Simulation summary

[r²SCAN] CoCu2Al, (11-20) film, about 8 Å thick, with Sn for the outermost Al: net magnetization = 0.40 μB per atom
[HISS] Ti2PdCu2Zn2 (R-3m): net magnetization = 0.19 μB per atom
[r²SCAN] Ta2MnAu9 (P4/mmm) (remark: doubtful): net magnetization = 0.66 μB per atom
[DFT-LDA] Mg4Ce2PtCu (#38): net magnetization = 0.17 μB per atom